Computed values

- ring-C6 adsorbed on Si-terminated Mo3Si(110), ring-C6: a ring of bare carbon atoms: optB88-vdW//rev-vdW-DF2 (remark: the same calculation in rev-vdW-DF2 missed its lab check) E$_{form}$ using CH$_{4}$ gas and H$_{2}$ gas as references 11.30 eV
- one added water molecule (whole or as two hydroxyls) in amorphous In-Ga oxide (In:Ga = 2:1), at a site beside a void where it rests at charge 0 as two hydroxyls, with O bonded to In at 2.12 Å, In at 2.27 Å, In at 2.50 Å, and O bonded to Ga at 1.99 Å, In at 2.12 Å, Fermi level at the conduction band minimum, against water vapour: DFT-r2SCAN (remark: a learned potential made the glass; not checked against measurements, and a related check on crystals missed; without dispersion; one site in one model) defect formation energy E^f[X^q] for q = 0 -1.45 eV
- substitutional F at the O site in low-density amorphous InGaZnO$_{4}$ (ρ = 5.24 g/cm³), at an O site with original bond lengths of 1.84 and 1.84 Å (Ga–O) and 2.04 Å (Zn–O), E$_{F}$ at the CBM, relative to ½F$_{2}$ and ½O$_{2}$: HISS (remark: a learned potential made the glass; not checked against measurements; one site in one model) defect formation energy E^f[X^q] for q = +1 -0.04 eV
- substitutional Cl on the O site in amorphous Ga-Zn-O (Ga:Zn = 2:1), O site with O–Ga bonds of 1.84, 1.86 and 1.87 Å before defect formation, ε$_{F}$ at the CBM, μ = ½E(Cl$_{2}$) and ½E(O$_{2}$): HSE06 (relaxed in HSE06) (remark: a learned potential made the glass; not checked against measurements; one site in one model; the ion has left its site, so it's more like an interstitial near a neutral vacancy) defect formation energy E^f[X^q] for q = -1 2.53 eV
- SiFI2 adsorbed on Ni/Si-terminated NiSi(111): optB88-vdW//rev-vdW-DF2 (remark: the same calculation in rev-vdW-DF2 missed its lab check) formation energy relative to HF(g), SiH$_{4}$(g), HI(g) and H$_{2}$(g) -4.10 eV
- adsorbed BHF on Pt(111): RPBE//rev-vdW-DF2 (remark: the same calculation in rev-vdW-DF2 missed its lab check) E$_{f}$ [BH$_{3}$(g)/HF(g)/H$_{2}$(g) reference] -2.07 eV
- adsorbed CH$_{3}$C(CH)N on Mo(321): r²SCAN+rVV10//rev-vdW-DF2 (remark: the same calculation in rev-vdW-DF2 missed its lab check) E$_{f}$ [CH$_{4}$(g)/NH$_{3}$(g)/H$_{2}$(g) reference] 1.30 eV
- CHCHCHCHC on the γ-TiAl(110) surface terminated by Al: r²SCAN+rVV10//rev-vdW-DF2 (remark: the same calculation in rev-vdW-DF2 missed its lab check; the slab's lower magnetic state isn't used) E$_{form}$ using CH$_{4}$ gas and H$_{2}$ gas as references 5.46 eV
- SiF* on TiSi$_{2}$(131) (C54 phase, Si/Ti termination, cell with a < b < c): r²SCAN+rVV10//rev-vdW-DF2 (remark: the same calculation in rev-vdW-DF2 missed its lab check; some starts fell apart, so it may be short-lived) E$_{f}$ [HF(g)/SiH$_{4}$(g)/H$_{2}$(g) reference] -2.06 eV
- O_i defect in amorphous In-Ga-Zn oxide, cation ratio In:Ga:Zn = 1:1:4, at a site where it rests at charge 0 as a peroxide ion, with O bonded to Ga at 1.87 Å, Zn at 2.01 Å, and O bonded to In at 2.10 Å, Ga at 2.16 Å, Fermi level at the conduction band minimum, against ½O2: DFT-r2SCAN (remark: a learned potential made the glass; not checked against measurements, and a related check on crystals missed; one site in one model; includes a lasting rearrangement of the glass; the holes would rather be in the valence band) defect formation energy E^f[X^q] for q = 0 1.03 eV
- Al(CH$_{3}$)$_{2}$ on Al/Ni-terminated NiAl(110) with 8.5 preadsorbed CO per nm², cell cross-section 0.94 nm^2: optB88-vdW//rev-vdW-DF2 (remark: the same calculation in rev-vdW-DF2 missed its lab check on clean surfaces) formation energy relative to Al(s), CH$_{4}$(g) and H$_{2}$(g) 0.19 eV
- atomic H adsorbate on the Al termination of RuAl(100) after preadsorption of Ru to an areal density of 22.3 atoms/nm², cell cross-section 1.07 nm^2: optB88-vdW//rev-vdW-DF2 (remark: the same calculation in rev-vdW-DF2 missed its lab check on clean surfaces; the surface itself rearranges; the layer rearranges into a lower form than its reference; the layer is metastable) E$_{f}$ [reference species: H$_{2}$(g)] -1.08 eV, change in E$_{ads}$ with respect to the pristine surface (positive = less strongly bound) -0.83 eV
- Cl_O in a-Ga$_{2}$O$_{3}$, O site with O–Ga bonds of 1.81, 1.89 and 1.90 Å before defect formation, ε$_{F}$ at the CBM, μ = ½E(Cl$_{2}$) and ½E(O$_{2}$): DFT-HSE06 (remark: a learned potential made the glass; not checked against measurements; one site in one model) defect formation energy E^f[X^q] for q = +1 3.46 eV
- adsorbed CH$_{2}$CH(CH)O on Rh(211): optB88-vdW//rev-vdW-DF2 (remark: the same calculation in rev-vdW-DF2 missed its lab check) E$_{f}$ [CH$_{4}$(g)/H$_{2}$O(g)/H$_{2}$(g) reference] 2.92 eV
- Ir(cyclo[C(CHCH3)CHCHCHCH])(CO)2 adsorbed on Ir(111): rev-vdW-DF2 (remark: this method missed its lab check) formation energy ΔE$_{f}$ with respect to solid iridium and gaseous CH$_{4}$, H$_{2}$O and H$_{2}$ 7.62 eV
- O at an interstitial site in amorphous In-Zn oxide (In:Zn = 2:1 at. ratio), at a site where it rests at charge 0 as a peroxide ion, with O bonded to In at 2.20 Å, In at 2.26 Å, and O bonded to In at 2.18 Å, In at 2.26 Å, In at 2.31 Å, Fermi level at the conduction band minimum, against ½O2: HSE06 (relaxed in HSE06) (remark: a learned potential made the glass; not checked against measurements, and a related check on crystals missed; one site in one model; the glass itself moved as HSE06 relaxed it) defect formation energy E^f[X^q] for q = 0 0.82 eV